Simulation summary

LiLaSTe (R-3m), +1.5% biaxial strain in the (10-10) plane
functional: LDA
calculated Eg^dir: 2.299 eV

CaAl2Si2O8 (P-3)
functional: HSE06
calculated Eg^dir: 6.863 eV